(101) surface of α-cristobalite (SiO2) with 4.9 F nm⁻², one impact of a neutral 50 eV Ar atom, θ = 0°, impact point 0.1 Å from the uppermost Si atom, impact parameter 0.72 Å to an F at +1.3 Å and 0.10 Å to an Si at −0.1 Å relative to the top, T_s = 0 K
functional: PBEsol on r²SCAN geometries
remark: not checked against measurements; one trajectory, not a mean
reaction energy for initial slab + free projectile → relaxed slab + outgoing species at rest: 3.82 eV